First-principles data

compound & space group & case & method & remark & lowest of the three local vibrational mode energies of Br (host atoms fixed) [meV] & second-lowest of the three local vibrational mode energies of Br (host atoms fixed) [meV] & energy of the highest of the three local vibrational modes of Br in a frozen host lattice [meV] \\
\hline
tantalum nitride (TaN) & P$\bar{6}$2m & bromine interstitial migration, at rest Br takes a site of N and pushes that atom out, at the highest saddle for diffusion in three dimensions, Br next to 5 Ta and 4 N, host N displaced off the lattice sites & r2SCAN & - & 18 & 40 & 52 \\
intermetallic RhAl & Pm$\bar{3}$m & bromine trapped by the aluminum vacancy, Br next to 8 Rh and 6 Al & r2SCAN & - & 17 & 17 & 17 \\
molybdenum nitride (MoN) & Pnma & bromine trapped by the molybdenum vacancy, Br next to 5 Mo and 6 N, host N displaced off the lattice sites & r2SCAN & - & 18 & 31 & 39 \\
Pd & Fm$\bar{3}$m & bromine at an interstitial site (Br$_\text{i}$), most stable site, Br next to 6 Pd & r2SCAN & run without spin, though r2SCAN would give the crystal moments & 29 & 29 & 29 \\